Simulation summary

cubic AsGa, substitutional Zr impurity at the Ga site (ZrGa), charge 0, spin 1/2, about D2 symmetry, nucleus: Ga with 4 As at 2.44 to 2.46 Å, 4.05 Å from the atom with the most spin, mean of 4 alike; HSE06 (remark: the isotropic part lacks core polarization); principal ⁶⁹Ga hyperfine value (smallest in size) 106 MHz; principal ⁶⁹Ga hyperfine value (middle in size) 107 MHz; principal ⁶⁹Ga hyperfine value (largest in size) 114 MHz
amorphous InGaZnO<sub>4</sub> surface at a coverage of 6.9 OH per nm², N atom (in C11H24N3Zr; bonded to 2 C and Zr) of reacted ZrCp(NMe2)3 (turned into C11H24N3Zr (with H from the slab, on Ga and O)), θ = 0.86 nm⁻²; HSE06 ΔSCF on r2SCAN+rVV10 geometries (remark: not checked against measurements; one small patch, and a learned potential made the glass; the surface is metastable, as it has a lower form; other products may be lower); core-level N 1s binding-energy shift (relative to N bonded to 2 C and Zr in gaseous ZrCp(NMe2)3, a mean over 3 such atoms) 0.63 eV
inward N diffusion at stepped Rh(211), 9.9 at./nm² of adsorbed N (7 per simulation cell), weakest-bound atom migrating from the shallower (≤ 2.15 Å) to the deeper (2.15–4.3 Å) subsurface region, most stable site in each, others as surface spectators; r2SCAN+rVV10 on rescaled rev-vdW-DF2 geometries (remark: not checked against measurements; the slab may have a lower magnetic state; a whole plane shifted sideways, so it may depend on the slab's size); overall barrier (without zero-point energy) 1.47 eV
α-cristobalite SiO<sub>2</sub>(101) slab bearing 4.9 single silanols (≡Si-OH) per square nanometer of surface, band of the O-H stretch of hydrogen-bonded OH bonded to Si (one mode per cell) at the reacting site before the step Zn-O-H* + Hf(NMe2)4 → Zn-O-Hf(NMe2)3* + HNMe2 (earlier: ZnMe2 binds at O-H and loses Me as CH4, then H2O replaces the grafted group's Me with OH, releasing CH4), A<sub>cell</sub> = 1.6 nm²; r2SCAN+rVV10 (remark: not checked against measurements); infrared intensity (per cell, field normal to the surface) 310 km/mol
a Si vacancy near the interface of Al2O3 on Si(001), 4.6 Å into the Si from interface 2, the lower (001) face of Si against Al2O3, at a site bonded to 4 Si; HSE06 (remark: one site in one model); net spin moment (charge state 0) 0.00 μB; shortest distance across the vacancy, Si-Si (charge state 0) 2.71 Å
S substituting for Co at the coincidence interface of Si-terminated CoSi<sub>2</sub>(111) with N-terminated WC-type TaN(0001), on the most strongly compressed Co site, 0.86 nm²/solute, 7:12 matched surface cells, rotated 10.9°, TaN strained by -2.2%/-2.2%; r²SCAN (remark: not checked against measurements; an idealized interface, with no sites tried inside the TaN; a lower structure may exist; the clean interface may be only metastable); segregation energy from a substitutional site in bulk CoSi2 (negative if bound) -0.20 eV
the reactant complex of the gas-phase abstraction SiH(N(CH3)2)3 + Cl → Si(N(CH3)2)3 + HCl, doublet; PBE0-D3(BJ)//ωB97X-D3(BJ) (remark: not checked against measurements); enthalpy at 298 K relative to the separated reactants -96.7 kJ/mol
gas-phase oxidative addition Rh(hfac)(CO) + HI → RhH(hfac)I(CO), hfac: hexafluoroacetylacetonate; ωB97X-D3(BJ); Hirshfeld charge on the Rh in the product 0.38 e
layer of (001)-oriented m-HfO<sub>2</sub> with an amorphous SiO<sub>2</sub> underlayer, O atom (bonded to 3 Hf at 1.97 to 2.26 Å; 5.0 Å from the defect's centre; 2.0 Å into the monoclinic HfO2 from the interface) at a regular Si atom (as a self-trapping site) (charge -2; 1.4 Å into the amorphous SiO2 from the interface) in a stack; r2SCAN ΔSCF on HSE06 geometries (remark: atoms' shifts narrowly missed their lab check; one small model of the interface; atoms move off their sites); core-level O 1s binding-energy shift (relative to the same atom without the defect) -1.74 eV
OH-terminated 4H-SiC(0001) (one OH per surface Si atom), band of the Si-O stretch of OH bonded to Mo and Si (2 modes per cell) at the reacting site after the step O-H* + MoO2Cl2 → O-MoO2Cl* + HCl, A<sub>cell</sub> = 1.0 nm²; r2SCAN+rVV10 (remark: an idealized termination; the product may have lower forms); harmonic wavenumber of the band's lowest mode 787 cm-1; harmonic wavenumber of the band's highest mode 813 cm-1; harmonic wavenumber (as seen by a field normal to the surface) 812 cm-1; harmonic wavenumber (as seen by a field parallel to the surface) 791 cm-1
CO/WC(0001) (W-terminated, clean), adsorbed as the whole molecule, 1.14 per square nanometre; rev-vdW-DF2; shortest bond from adsorbate C to surface W 1.98 Å
baddeleyite-type HfO<sub>2</sub>, Nb–F complex (NbHf–FO), charge 0, spin 1, on the O site with 3 Hf at a mean 2.08 Å, about C1 symmetry, nucleus: Nb with 6 O at 2.09 to 2.27 Å and 1 F at 2.22 Å, part of the defect and with the most spin; DD-PBE0 on HSE06 geometries (remark: not checked against measurements); quadrupole coupling eQVzz/h of ⁹³Nb -48.1 MHz
amorphous Ga-Zn oxide (Ga:Zn = 2:1), O atom (bonded to 2 Ga and 1 Zn; 3.17 Å from the defect) at an O vacancy (charge 0; the missing O was bonded to 2 Ga and 1 Zn; nearest metals Zn at 1.5 Å, Ga at 1.6 Å, Ga at 1.8 Å, Ga at 3.1 Å and Ga at 3.3 Å); HSE06 on r2SCAN geometries (remark: such values missed their lab check; a learned potential made the glass); quadrupole coupling C_Q of ¹⁷O 5.45 MHz
isolated Cd atom on substrate-free 1T-ZrS<sub>2</sub> single layer with a cross-layer S vacancy pair on nearest-neighbour top and bottom sites, adatom at its binding site; r2SCAN+rVV10; Bader charge of Cd 0.07 e; shortest Cd-Zr distance 3.15 Å
silicon monovacancy near the interface of HfO<sub>2</sub> with the (001) face of silicon, 4.6 Å into the Si from interface 2, the lower (001) face of Si against HfO2, at a site bonded to 4 Si; r²SCAN (remark: one site in one model; one charge is only metastable; the same calculation in HSE06 missed its lab check); transition level above valence band of Si (+2/+1) -0.26 eV; transition level above valence band of Si (+2/0) -0.24 eV; transition level above valence band of Si (+1/0) -0.23 eV
reaction IrCp(CO)2* + H* → Ir(CO)2* + CpH* on Ir(211) precovered with 5.5 H per nm², lateral cell area: 1.82 nm²; harmonic transition-state theory on r2SCAN+rVV10//rev-vdW-DF2 (remark: the same calculation in rev-vdW-DF2 missed its lab check on clean surfaces' barriers; an adsorbate's ring lies on the surface, and has nearly left its metal; the barrier may be too low, as DFT didn't follow the whole path; only an estimate, as no saddle converged; may be too fast, as any rise to the separated fragments isn't counted); log10 of the forward rate constant in s⁻¹ (200 °C, per site at unit coverages) 1.8; log10 of the forward rate constant in s⁻¹ (300 °C, per site at unit coverages) 3.9; log10 of the forward rate constant in s⁻¹ (400 °C, per site at unit coverages) 5.4